Calculations on Ge on Ga's site in Ga3AlP4 (P-43m) (an ordered alloy, with the pure elements as reservoirs) with HSE06 (remark: not checked against measurements) yield a formation energy with Fermi level in mid gap of 1.18 eV, a most stable charge with Fermi level in mid gap of 1 e, a formation energy with Fermi level at valence band top (charge +1) of 0.04 eV and a formation energy with Fermi level at valence band top (charge 0) of 2.10 eV.